| formula | symmetry | method | theoretical density [g/cc] | decomposition energy (negative if stable) [meV atom⁻¹] | atomization energy per atom [eV atom⁻¹] | N(EF) [per eV per atom] |
|---|---|---|---|---|---|---|
| YNi3Si3 (yttrium nickel silicide) | I4/mmm | DFT (r2SCAN) | 6.11 | 3 | 5.33 | 0.36 |